First-principles data

When an O atom (bonded to 1 In and 2 Ga; to 2 In and 2 Ga without the defect; 2.84 Å from the defect) at an O vacancy holding one H (charge +1; as H on metal; the missing O was bonded to 1 In and 2 Ga; nearest metals Ga at 1.8 Å, Ga at 2.0 Å, In at 2.6 Å, In at 3.3 Å and In at 3.3 Å) in amorphous In-Ga mixed oxide with a molar In-to-Ga ratio of 2:1 is calculated with r2SCAN meta-GGA (remark: not checked against measurements; a learned potential made the glass; without the cell's charged background, about 0.2 eV higher per unit of positive charge; with the core hole its sign may differ), the initial-state O 1s binding-energy shift (relative to its element's mean in the defect-free film) is 0.20 eV and the initial-state O 1s binding-energy shift (relative to the same atom without the defect) is -0.07 eV.
When CH$_{3}$C(N)NCH$_{2}$O(a) → CH$_{3}$C(N)NCH$_{2}$(a) + O(a) on the Cu(111) facet is calculated with rev-vdW-DF2 (remark: this method missed its lab check), the activation barrier from the adsorbed reactant is 0.65 eV.
When the (Al$_\text{Hf}$ + Cu$_\text{i}$) complex in monoclinic HfO$_{2}$ (P2$_{1}$/c, no. 14) (charge +3, spin 1/2, about C1 symmetry, nucleus: O with 1 Cu at 1.80 Å, 1 Al at 2.18 Å and 2 Hf at 2.23 to 2.36 Å, 2.61 Å from the atom with the most spin) is calculated with HSE06 hybrid DFT, the principal ¹⁷O hyperfine value (smallest in size) is 0.41 MHz, the principal ¹⁷O hyperfine value (middle in size) is 1.29 MHz, the principal ¹⁷O hyperfine value (largest in size) is -14.0 MHz and the core-polarization part of the isotropic ¹⁷O hyperfine coupling is 4.23 MHz.
We ran DFT (PBEsol) on the band of the antisymmetric Ge-Si stretch of SiH2 bonded to two Ge (one mode per cell) at the reacting site before the step SiH2* → Si* + H2(g) (bridging the two atoms of one dimer (Ge and Ge)) on otherwise H-covered Si(001)-2×1, with its top layer of Ge (2.4 nm² cell) (remark: not checked against measurements; less sure, as it couples to atoms that were held; rough, from few k-points) and found that its infrared intensity (per cell, summed over both in-plane directions) is 0.1 km/mol.
When α-PbO2-type TiO2 with 1 Zn for Ti and 2 Ta for Ti in 16 formula units (lowest arrangement found, stress-free, space group C2) is calculated with HSE06 on r2SCAN+rVV10 geometries (remark: not checked against measurements; the α-PbO2-type cell's phonons weren't tested), the calculated band gap is 4.3 eV.
We ran HSE06 + transition-state theory with a kT/h prefactor on a regular Si–O bond near the SiO$_{2}$/Ge(001) interface (1.8 Å into the amorphous SiO2 from interface 1, total charge 0, reaction: Si-O + H2 → Si-H + H-O) (remark: one path at one site in one model; may include a change elsewhere in the stack; not checked against measurements) and found that its log10 of the zero-point-corrected forward rate per second (at 125 °C) is -18.0, its log10 of the zero-point-corrected forward rate per second (at 400 °C) is -5.2, its log10 of the zero-point-corrected reverse rate per second (at 125 °C) is -1.5 and its log10 of the zero-point-corrected reverse rate per second (at 400 °C) is 4.6.
When a Cr$_\text{Ti}$ center in rutile TiO$_{2}$ (P4$_{2}$/mnm, no. 136) (charge +1, spin 1/2, about C1 symmetry, nucleus: Cr with 6 O at 1.62 to 2.25 Å, part of the defect and with the most spin) is calculated with DD-PBE0 on HSE06 geometries (remark: transition-metal guests' couplings missed their lab check; the orbital term is left out, and may be large), the isotropic ⁵³Cr hyperfine coupling a is 26.5 MHz and the axial ⁵³Cr hyperfine coupling b (A∥ = a + 2b) is 26.9 MHz.
We ran r2SCAN meta-GGA on cubic SrTiO3 (Pm-3m) with W on 6.25% of the Ti sites (1.0×10²¹ cm⁻³) (periodic array of neutral dopants, at the undoped r2SCAN lattice, no spin-orbit coupling) (remark: not checked against measurements) and found that its shift on doping of the lowest level into which the conduction band edge splits is -0.045 eV, its spectral weight of the lowest level into which the conduction band edge splits is 82 %, its shift on doping of the second-lowest level into which the conduction band edge splits is 0.202 eV and its spectral weight of the second-lowest level into which the conduction band edge splits is 16 %.
When gaseous Ge(dmae) (name: (2-dimethylaminoethoxo)germanium) is calculated with ωB97M-V//ωB97X-D3(BJ) (remark: not checked against measurements), the adiabatic electron affinity (the anion is rearranged) is 0.12 eV.
We ran PBEsol on r2SCAN+rVV10 geometries on perovskite BaZrO3 with 1 Bi for Ba and 1 Na for Ba in 8 formula units (lowest arrangement found, stress-free, space group Pm, pseudocubic axes a ≤ b ≤ c) (remark: this method missed its lab check) and found that its optical permittivity along a is 5.01, its optical permittivity along b is 4.93 and its optical permittivity along c is 4.92.
When a Zn atom (neighbours O at 1.94, 1.99 and 2.03 Å; H at 1.67 Å; nearest metal Zn at 2.69 Å; 1.67 Å from the defect) at an O vacancy with one H 2.1 Å away (charge -1; as H on metal; the missing O was bonded to 1 Ga and 3 Zn; the metals nearest to the vacant site are Ga at 1.5 Å, Zn at 1.7 Å, Zn at 1.8 Å, Zn at 2.0 Å and Zn at 3.3 Å) in amorphous In-Ga-Zn-O (In:Ga:Zn = 1:1:2) is calculated with HSE06 on r2SCAN geometries (remark: such values missed their lab check; a learned potential made the glass; it may ionize in a larger cell; metals trap two of the electrons, and in HSE06 such forms are almost never as stable as charge +1), the quadrupole coupling C_Q of ⁶⁷Zn is 10.8 MHz and the field-gradient asymmetry η is 0.81.
When the (Si$_\text{C}$ + H$_\text{i}$) complex in 4H-SiC (charge-state-specific ground-state geometry) is calculated with DD-r2SCAN (remark: not checked against measurements), the relaxation volume (charge -1, Fermi level at the valence band top) is 18.3 Å³, the relaxation volume (charge -1, Fermi level at the conduction band bottom) is 17.9 Å³, the slope of the formation energy with tensile biaxial strain in the (001) plane (charge -1, Fermi level at the valence band top) is -430 meV/%, the slope of the formation energy with tensile strain under uniaxial stress along [100] (charge -1, Fermi level at the valence band top, minimum over orientations) is -175 meV/% and the slope of the formation energy with tensile strain under uniaxial stress along [100] (charge -1, Fermi level at the valence band top, maximum over orientations) is -170 meV/%.